First-principles data

SiO2/Si(001) stack (structure 2), interstitial H (charge -1; at the interface; nearest its centre are H at 0.0 Å, Si at 1.5 Å and O at 2.3 Å) in a stack
functional: PBEsol on HSE06 geometries
remark: atoms' shifts narrowly missed their lab check; one small model of the interface
change in initial-state Si 2p binding energy caused by the defect at one atom 1.5 Å from its centre: -0.76 eV
defect-induced O 1s BE shift without final-state effects (one atom 2.3 Å from the defect center, lower signed value of the 2 site types there): -1.02 eV
initial-state O 1s core-level shift (CLS) in binding energy due to the defect for a single atom at 2.3 Å from its centre (higher in value of 2 inequivalent sites there): -0.56 eV
change in initial-state Si 2p binding energy caused by the defect at one atom 2.5 Å from its centre: -0.87 eV
change in initial-state O 1s binding energy caused by the defect at one atom 2.7 Å from its centre: -0.30 eV
change in initial-state Si 2p binding energy caused by the defect at one atom 2.8 Å from its centre: -0.59 eV